Th2Rh2Cd in P4/mbm | r2SCAN, from the optical spectrum | Drude plasma energy ħω_p: 3.73 eV
Mn5Si3-type Ti₅Si₃ | r2SCAN, from the optical spectrum | Drude plasma energy ħω_p: 2.55 eV
PaHfCo₂ in No. 11 | r2SCAN, from the optical spectrum | Drude plasma energy ħω_p: 3.58 eV
α-Co₂Si | r2SCAN, from the optical spectrum | Drude plasma energy ħω_p: 3.05 eV
Ti2SiN in P63/mmc | r2SCAN, from the optical spectrum | Drude plasma energy ħω_p: 4.94 eV
NiAs-type ScTe, wavelength: 633, thickness: 10 | r2SCAN, from the optical spectrum | Drude plasma energy ħω_p: 3.13 eV
La4TaN5 in I4 | r2SCAN, from the optical spectrum | Drude plasma energy ħω_p: 3.32 eV
MgNiIn₄ in No. 123 | r2SCAN+rVV10, from the optical spectrum | Drude plasma energy ħω_p: 6.46 eV
PdGe₂ in No. 58, wavelength: 380, thickness: 10 | r2SCAN+rVV10, from the optical spectrum | Drude plasma energy ħω_p: 5.29 eV
ZrW2 in Fd-3m | r2SCAN, from the optical spectrum | Drude plasma energy ħω_p: 4.57 eV
CaPt₆P₂ in No. 205 | r2SCAN, from the optical spectrum | Drude plasma energy ħω_p: 1.95 eV
Zr₆NiGa₂ in No. 189 | r2SCAN, from the optical spectrum | Drude plasma energy ħω_p: 3.89 eV